{"formula": "amorphous phase of LaAlO₃", "case": "reaction Al-O + CH3OH → Al-OCH3 + H-O of one molecule with one Al-O bond, at one 1.81 Å bond picked as typical, with the attacked Al bonded to 4 O, and the leaving O to 2 Al and 2 La at angles of 94°, 97° and 158° to the bond", "xc": "r²SCAN+rVV10", "remark": "this method missed its lab check on reaction energies; a learned potential made the glass; other bonds change too; the search is unsure in glasses with a metal; the attacked bond doesn't fully break", "Gibbs energy of reaction ΔrG (25 °C, all partial pressures 1 bar) [eV]": 2.57, "Gibbs energy of reaction ΔrG (400 °C, all partial pressures 1 bar) [eV]": 3.33, "Gibbs energy of reaction ΔrG (900 °C, all partial pressures 1 bar) [eV]": 4.30}